DFT results

monoclinic sodium thulium bismuth sulfide Na₃Tm₂BiS₆ (C2/m)
functional: DFT-HSE06
remark: 4f levels left out
calculated E_gap: 3.63 eV

rhombohedral La-Co-Ir-Ga compound LaCoIr₂Ga₄ (R-3m)
functional: DFT-r2SCAN
heat of formation: -0.56 eV/atom